DFT results

Compound & Symmetry & Case & Theory & Result \\
\hline
Cd$_2$BiBr$_2$ & P2$_1$/c, No. 14 & - & hybrid DFT (HSE06) & calculated E$_{gap}$ 0.83 eV \\
Al$_3$In$_4$LiAs$_6$Te$_2$ & P$\bar{4}$m2, No. 115 & - & r2SCAN+rVV10 & net magnetization 0.00 μB per atom \\
Ga$_2$Cu$_2$Li$_4$Rb$_4$Se$_5$S$_3$ & C2, No. 5 & neutral vacant Ga site, Ga-rich growth conditions & DFT (r2SCAN) & E$_f$ 2.53 eV \\
ZnGaOF3 & Pmn21 & - & r2SCAN+rVV10 & V/N 10.8 Å^3/atom \\
Sc2Zr4GeSe12 & C2/m & - & a learned potential, on slabs that it relaxed and DFT didn't & Wulff-averaged surface energy from slabs optimized by a machine learning interatomic potential without DFT relaxation 0.36 J m-2; relative area of the predominant {hkl} family on the equilibrium crystal shape (ECS), from MLIP-optimized slabs without DFT reoptimization 59 %; Wulff shape flatness (MLIP-relaxed slabs, no DFT relaxation) 3.04; equilibrium morphology elongation (slabs optimised with an ML potential, not with DFT) 1.11; equilibrium morphology sphericity (slabs optimised by ML potential, not by DFT) 0.71 \\
SnInAu & F$\bar{4}$3m, No. 216 & - & DFT (r2SCAN) & calculated density 9.77 g/cm3; decomposition energy ΔE$_d$ (compound minus competing phases) 14 meV/atom; atomisation energy per atom 3.22 eV/atom; DOS(E$_F$) 0.31 per eV per atom \\
Co$_2$Ag$_2$O$_7$ & Fd$\bar{3}$m, No. 227 & neutral vacant O site & DFT (r2SCAN) & vacancy-induced Δμ$_{tot}$ 2.68 μ_B \\
W$_3$TiC$_4$ & R$\bar{3}$m, No. 166 & - & DFT (r2SCAN) & V/N 10.3 Å^3/atom \\
Sr$_5$Ge$_2$ & C2/c, No. 15 & - & DFT (r2SCAN) & calculated E$_{gap}$ 0.00 eV \\
Ba2AgRuO6 & Pmc21 & - & DFT (r2SCAN) & calculated E$_{gap}$ 0.00 eV \\
SnHfO$_3$ & R$\bar{3}$, No. 148 & - & DFT (r2SCAN) & V/N 18.0 Å^3/atom \\
NbCa$_4$Li$_{10}$NaSi$_4$S$_{20}$ & I222, No. 23 & - & r2SCAN+rVV10 & K$_0$ 45 GPa \\
Hg$_6$Zr$_{13}$N$_8$ & P$\bar{3}$m1, No. 164 & - & DFT (r2SCAN) & calculated density 9.47 g/cm3; decomposition energy ΔE$_d$ (compound minus competing phases) 15 meV/atom; atomisation energy per atom 5.53 eV/atom; DOS(E$_F$) 0.43 per eV per atom \\
WZr$_6$GdO$_{16}$ & I422, No. 97 & - & DFT (r2SCAN) & calculated density 6.98 g/cm3; decomposition energy ΔE$_d$ (compound minus competing phases) 68 meV/atom; atomisation energy per atom 7.28 eV/atom \\
Sn$_2$InCuCo$_2$Ta$_2$Ti & Imm2, No. 44 & - & DFT (r2SCAN) & net magnetization 0.00 μB per atom \\
PtIr$_3$P$_2$ & I4$_1$md, No. 109 & - & DFT (PBEsol) & K$_0$ 289 GPa \\